1. F-terminated amorphous HfO2 (6.7 F nm⁻²), surface F atom (bonded to Hf, and to Hf of the adsorbate; 2.1 Å below the adsorbate-free surface's top heavy atom; one of 2 alike) beside intact adsorbed HfCl4, adsorbed at a surface density of 0.84 × 10¹⁴ per cm²: r2SCAN on r2SCAN+rVV10 geometries (remark: one small patch, and a learned potential made the glass; the surface is metastable, as it has a lower form; a bond of the surface opens) ground-state partial charge on F from Bader analysis -0.77 e, QTAIM charge of F in the presence of the core hole, including the hole's charge -0.03 e, spread of the F 1s initial-state shifts across like atoms (highest minus lowest) 0.10 eV
2. Si(111), with one F on each top Si atom, surface F atom (bonded to Si, and to Zr of the adsorbate; level with the adsorbate-free surface's top heavy atom) beside reacted ZrCl4 (split into Cl3FZr (with F from the slab, on F) and Cl (on Si)), coverage 0.87 per nm²: r2SCAN on r2SCAN+rVV10 geometries (remark: an idealized termination; other products may be lower) ground-state partial charge on F from Bader analysis -0.87 e, QTAIM charge of F in the presence of the core hole, including the hole's charge -0.09 e